First-principles data

- Hg$_{3}$S$_{2}$Se [Imm2]: Stillinger-Weber (force field) B$_{0}$ 62 GPa
- MnCoTi2O6 [R3]: PET-OMat-S (machine-learned potential) (remark: not the ground state) B$_{0}$ 160 GPa
- NaLiS [P6$_{3}$/mmc]: PET-OMAD-S+D3(BJ) (machine-learned potential) B$_{0}$ 39 GPa
- LaSc2S4Br [P4/mmm]: MACE-MPA-0 (machine-learned potential) B$_{0}$ 53 GPa